Computed values

PBEsol on HSE06 geometries gives antimony substituting for nitrogen in AlN (aluminum nitride) (Q = -1, S = 1/2, point group ~Cs) a total spin-up minus spin-down population of the Al atoms of 0.61 electrons, a total spin-up minus spin-down population of the N atoms of 0.39 electrons and a total spin-up minus spin-down population of the Sb atoms of 0.00 electrons.